rSCAN run on monoclinic AuCuPb₄Sn₄ (space group C2) finished: density of states within about 0.2 eV of the Fermi energy = 0.448 states/eV per atom
PBEsol run on WMoAgAl5 (space group P4/mmm), +1.2% biaxial strain in the (100) plane finished: density of states within about 0.2 eV of the Fermi energy = 0.199 states/eV per atom
PBE run on hexagonal CaZn₂ (space group P6/mmm) finished: density of states within about 0.2 eV of the Fermi energy = 0.671 states/eV per atom, average electron speed at the Fermi level = 5.889 10⁵ m/s
PBEsol run on rhombohedral Sb₂W₃Zr₃ (space group R32) finished: density of states within about 0.2 eV of the Fermi energy = 0.470 states/eV per atom